DFT results

Calculations on BaAg₂GeSe₄ [I222] with r2SCAN+rVV10 yield a formation energy of -0.84 eV per atom.